Computed values

Task: estimate the PBE result for a sheet of ordered Sn0.5Ge0.5Se2 (in-plane ε_xx = ε_yy = +1.2%).
Answer: lowest optical phonon at the zone centre (negative if imaginary) 66.10 cm⁻¹

Task: estimate the r²SCAN+D3(BJ)-ATM result for rhombohedral Al2 N1 P1 (R3m).
Answer: lowest optical phonon at the zone centre (negative if imaginary) 161.0 cm⁻¹

Task: estimate the PET-OMat-S (machine-learned potential) result for VMo3N4 (P-3m1).
Answer: lowest optical phonon at the zone centre (negative if imaginary) 125.7 cm⁻¹

Task: estimate the PBEsol+D3(BJ) result for trigonal Te (biaxial ε_∥ = -1%, (0001) plane).
Answer: lowest optical phonon at the zone centre (negative if imaginary) 75.36 cm⁻¹

Q: What does PBE give for cubic Mg1 O1 (Fm-3m) (+2.4% (001) biaxial strain, out-of-plane dimension fixed)?
A: The lowest optical phonon at the zone centre (negative if imaginary) is 301.9 cm⁻¹, the mean electronic relative permittivity is 3.231, the long-wavelength refractive index (mean over directions) is 1.798 and the birefringence (extraordinary less ordinary index) is -0.017.
Measurements on unstrained Mg1 O1 (Fm-3m) find an electronic permittivity of 2.95 (square of refractive index) and a refractive index of 1.7 (approximate).

Task: estimate the MACE-MPA-0 (machine-learned potential) result for tetragonal O6 Te1 W1 (P4/mmm).
Answer: lowest optical phonon at the zone centre (negative if imaginary) 34.32 cm⁻¹

Task: estimate the MACE-MPA-0 (machine-learned potential) result for tetragonal ordered KMnP0.5As0.5 (P4mm) (remark: doubtful: it relaxed to a cell whose proportions differ from the given one's by over 8%).
Answer: lowest optical phonon at the zone centre (negative if imaginary) 81.87 cm⁻¹

Q: What does GFN1-xTB (tight binding) give for rhombohedral ordered InP0.4As0.6 (R3m)?
A: The lowest optical phonon at the zone centre (negative if imaginary) is 17.26 cm⁻¹.

Task: estimate the SevenNet-0 (machine-learned potential) result for rhombohedral Ag1 Ga1 O6 Sn2 (R3).
Answer: lowest optical phonon at the zone centre (negative if imaginary) 61.67 cm⁻¹

Q: What does PET-OMat-S (machine-learned potential) give for monoclinic ordered In0.375Ga0.5Al0.125Sb (Pm)?
A: The lowest optical phonon at the zone centre (negative if imaginary) is 29.30 cm⁻¹.

Task: estimate the PBEsol result for monoclinic Ge1 O6 Si2 (C2) (applied [010]–[100] shear of +1.5%).
Answer: lowest optical phonon at the zone centre (negative if imaginary) 118.3 cm⁻¹

Q: What does PBEsol give for In4GaAlN6 (P3m1)?
A: The lowest optical phonon at the zone centre (negative if imaginary) is 50.63 cm⁻¹.

Task: estimate the PET-MAD-S 1.6+D3(BJ) (machine-learned potential) result for cubic Pt1 Si1 Zr1 (F-43m) (biaxial ε_∥ = -0.5%, (001) plane).
Answer: lowest optical phonon at the zone centre (negative if imaginary) 223.1 cm⁻¹

Task: estimate the PET-OMat-S (machine-learned potential) result for AgAlTe2 (P-3m1) (+3% biaxial strain in the (0001) plane, other dimensions held).
Answer: lowest optical phonon at the zone centre (negative if imaginary) 30.22 cm⁻¹

Task: estimate the MACE-MPA-0 (machine-learned potential) result for tetragonal Ag1 Au1 Zn2 (P4/mmm).
Answer: lowest optical phonon at the zone centre (negative if imaginary) 54.07 cm⁻¹

Q: What does PET-OMat-S (machine-learned potential) give for rhombohedral C2 Hf1 Si1 (R3m)?
A: The lowest optical phonon at the zone centre (negative if imaginary) is 128.4 cm⁻¹.